With HISS, we obtain for the (11$\bar{2}$0) surface plane of CdZn$_{4}$Se$_{2}$Te$_{3}$ (R3m, no. 160) (4.2 Å slab) an electron affinity of 2.90 eV.